Calculated properties

Crystal & Symmetry & Functional & Result \\
\hline
triclinic C$_{13}$H$_{18}$N$_{4}$O$_{3}$S & P$\bar{1}$ & r2SCAN+rVV10 & mean electron effective mass 5.20 m_e \\
orthorhombic ZrYGe$_{4}$ & Amm2 & r2SCAN & electrons per atom (filled shells, Y 4d) 2.2; band centre from the Fermi level (filled shells, Y 4d) -2.54 eV; electrons per atom (filled shells, Zr 4d) 3.1; band centre from the Fermi level (filled shells, Zr 4d) -2.38 eV; electrons per atom (filled shells, Ge 4s) 1.4; band centre from the Fermi level (filled shells, Ge 4s) -8.51 eV \\